{"formula": "Cu", "sg": "Fm-3m", "case": "-1.5% (110) biaxial strain", "xc": "GFN1-xTB (tight binding)", "energy difference ΔE with respect to the unstrained lattice [meV/atom]": 0.753, "average in-plane stress (tensile positive) [GPa]": -0.899}
{"formula": "Y2Ga2AlN5", "sg": "R-3m", "xc": "GGA-PBEsol", "mass per unit volume [g/cm³]": 6.178, "mean distance to the closest neighbouring atom [Å]": 2.198, "lattice parameter along the a axis [Å]": 3.187, "c-axis lattice parameter [Å]": 37.98, "⟨d⟩ from the Ga site to its 6 NNs [Å]": 2.185}